crystal & case & functional & remark & result \\
\hline
a-InGaZnO4 (low density, 4.75 g/cc) & In atom (bonded to 4 O; to 5 O without the defect; 2.32 Å from the defect) at an O vacancy (charge +2; the missing O was bonded to 1 In, 1 Ga and 1 Zn; nearest metals In at 2.3 Å, Zn at 2.4 Å, Ga at 2.7 Å, Zn at 2.9 Å and Zn at 3.5 Å) & r²SCAN & such values missed their lab check, which had only other elements; a learned potential made the glass; includes a lasting rearrangement of the glass & indium-115 quadrupolar coupling C_Q 610 MHz; quadrupolar asymmetry 0.21 \\
elementary step CH2CHC* + * → CHCHC* + H* on Ru(10-11) & - & harmonic transition-state theory on rev-vdW-DF2 & this method missed its lab check on barriers & log10 of the rate constant of the forward reaction in s⁻¹ at 200 °C 10.8; log10 of the rate constant of the forward reaction in s⁻¹ at 300 °C 11.2; log10 of the rate constant of the forward reaction in s⁻¹ at 400 °C 11.5; log10 of the reverse rate coefficient in s⁻¹ per surface site at 300 °C, for unit coverages of the reacting species 6.8 \\
amorphous In-Ga-Zn-O (In:Ga:Zn = 2:2:1) & O atom (bonded to 2 In and 2 Ga at 1.99 to 2.31 Å), defect-free, quenched sample 5 & HSE06 on r2SCAN geometries & such values missed their lab check; a learned potential made the glass & NQCC C_Q for ¹⁷O 2.06 MHz \\
amorphous SiO2 with 4.1 OH per nm² & reaction C3H9Si* + NH3 → C3H11NSi + H* at a full inhibitor layer of (dimethylamino)trimethylsilane (bound by SiMe3(NMe2) + H* → SiC3H9* + C2H7N; 2.8 per nm²), 1.45 nm² cell, gas at 10 Pa & transition-state theory on rev-vdW-DF2//r2SCAN+rVV10 & r2SCAN+rVV10 missed its lab check on layers' densities and losses; one patch of a glass that a learned potential made; the slab has a lower form & Arrhenius activation energy for reaction from the adsorbed state (250 °C) 1.18 eV; log10(k/s⁻¹) from the adsorbed state at 250 °C -0.8; log10 of the rate constant of the reverse reaction in s⁻¹ at 250 °C 4.1; Arrhenius desorption energy E_des of the gaseous product, T = 250 °C 0.76 eV; lg(k_des/s⁻¹) for gaseous product desorption, T = 250 °C 10.9; log10 of the reactive sticking probability at 250 °C -14.1 \\